Computed values

compound & case & theory & remark & net number of W atoms deposited per unit area per cycle at 200 °C [atoms/nm²] \\
\hline
thermal ALD of W on W(110) using WBr5 and CH3CH2OH & doses: 10 Pa for 2 s then 100 Pa for 10 s, with 5 s purges & a mean-field microkinetic model on optB88-vdW//rev-vdW-DF2 (worse than guessing on published processes) & this model missed its lab check; no growth of W; that may be false, as this functional puts deposition too far uphill; the outcome rests on a by-product's vapour pressure, which is very unsure & 0.00 \\